binary-encounter-Bethe (BEB) theory on G0W0 levels//ωB97X-D3(BJ) gives gaseous ZrH4 (name: zirconium tetrahydride) (remark: not checked against measurements) a k$_{ion}$ (Maxwellian electrons, k$_{BT}$ = 2 eV) of 2.6e-16 m³/s, a k$_{ion}$ (Maxwellian electrons, k$_{BT}$ = 3 eV) of 2.2e-15 m³/s, a k$_{ion}$ (Maxwellian electrons, k$_{BT}$ = 5 eV) of 1.4e-14 m³/s and a k$_{ion}$ (Maxwellian electrons, k$_{BT}$ = 10 eV) of 6.2e-14 m³/s.
HSE06 gives a substitutional Au atom neighboring a substitutional Sn atom in Si-I (spin magnetic moments of 2 and 1 μB in charge states +1 and 0, respectively) (remark: the spin is unsure; from an extrapolated curve; such barriers missed their lab check, and real ones can be far lower) a ΔE$_{b}$ for electron capture, q = +1 (classical, from potential energy curves along the configuration coordinate) of 0.83 eV and an E$_{b}$,p (classical, CC diagram, q = 0 before capture) of 0.06 eV.